formula & space group & method & ΔHf [eV per atom] & lab value \\
\hline
ordered GaSb0.5P0.5 & I-42d & r2SCANh & -0.4 & - \\
Th2Pd2Sb & P4/mbm & r2SCAN meta-GGA & -1.0 & - \\
NiAl2O4 & Imma & r2SCAN+U+rVV10 & -2.8 & NiAl2O4 (Fd-3m): formation enthalpy -1915.9 kJ/mol (298 K) \\
Hf2CP & P63/mmc & r2SCAN meta-GGA & -1.2 & - \\
CsPr(CO3)2 & C2/c & r2SCAN+rVV10 & -2.3 & - \\
Ti-Au-Al compound TiAuAl & P63/mmc & r2SCAN+rVV10 & -0.5 & - \\
Li2TeI6 & R-3 & r2SCAN+D4 & -0.7 & - \\
ordered ZnGeSb1.875As0.125 & C2 & HSE06 hybrid DFT & -0.1 & - \\
YAsTe & Pnma & r2SCAN+D4 & -1.4 & - \\
Ge2Se3 & P21/c & r2SCAN meta-GGA & -0.2 & - \\
radium aluminum fluoride (RaAlF5) & P212121 & r2SCAN meta-GGA & -4.0 & - \\
CdGe15Si16S48 & P1 & r2SCAN+D4 & -0.6 & - \\